DFT results

| Formula | Case | Theory | Remark | In 3d5/2 core ionization energy (relative to the vacuum level of the surface with no adsorbate, calibrated using one experimental peak) [eV] |
|---|---|---|---|---|
| amorphous InGaZnO4 with 6.9 OH per nm² | surface In atom (bonded to 4 O, and to 2 F of the adsorbate; 1.3 Å below the adsorbate-free surface's top heavy atom) beside intact adsorbed MoF6, coverage 0.86 per nm² | r2SCAN ΔSCF on r2SCAN+rVV10 geometries | its lab check passed, but had no case like this; one small patch, and a learned potential made the glass; the surface is metastable, as it has a lower form; its calibration, in a metal, may not carry over; at best metastable, as a reacted form is lower; a bond of the surface opens | 449.71 |